DFT results

Calculations on ordered Zr0.5Ti0.5SSe [P3m1, #156] with PBE+D3(BJ)-ATM yield an elastic constant C44 of 14.17 GPa and a Poisson's ratio (Voigt–Reuss–Hill average) of 0.211. Calculations on CoCu3 [R-3m, #166] with PET-OMat-S (machine-learned potential) yield an elastic constant C44 of 48.45 GPa, a Poisson's ratio (Voigt–Reuss–Hill average) of 0.330, a longitudinal sound speed in the polycrystalline material of 5.078 km/s, a polycrystalline shear wave velocity of 2.559 km/s and a θD from the mean sound velocity of 378.0 K. Experiment gives ZrC (Fm-3m) a C44 of 159 GPa (rock salt, single crystal), a Poisson's ratio of 0.2 (face-centred cubic), a longitudinal speed of sound of 8.24 km/s (298 K) and a Debye temperature of 690 K (NaCl type, from elastic constants). Calculations on rock-salt ZrC [Fm-3m] with LDA yield an elastic constant C44 of 162.0 GPa, a Poisson's ratio (Voigt–Reuss–Hill average) of 0.209, a longitudinal sound speed in the polycrystalline material of 8.414 km/s, a polycrystalline shear wave velocity of 5.102 km/s and a θD from the mean sound velocity of 724.9 K. Calculations on PtPb2 [P-3m1, #164] (lattice fixed to that of PtSb2) with PBE+D3(BJ) yield an elastic constant C44 of 54.12 GPa. Calculations on FePdPt2 [P4/mmm, #123] with PET-OMat-S (machine-learned potential) (remark: not the ground state) yield an elastic constant C44 of 97.07 GPa, a Poisson's ratio (Voigt–Reuss–Hill average) of 0.321, a longitudinal sound speed in the polycrystalline material of 4.273 km/s, a polycrystalline shear wave velocity of 2.195 km/s and a θD from the mean sound velocity of 298.1 K. With EAM (force field), we obtain for FeAg [P4/mmm, #123] an elastic constant C44 of 67.64 GPa. Calculations on Ga3As2Sb [P3m1, #156] (lattice fixed to that of In3As2Sb) with PBEsol yield an elastic constant C44 of 24.51 GPa. Calculations on KCdBi [P4/nmm, #129] with PBEsol yield an elastic constant C44 of 7.91 GPa, a Poisson's ratio (Voigt–Reuss–Hill average) of 0.291, a longitudinal sound speed in the polycrystalline material of 2.451 km/s, a polycrystalline shear wave velocity of 1.331 km/s and a θD from the mean sound velocity of 137.9 K.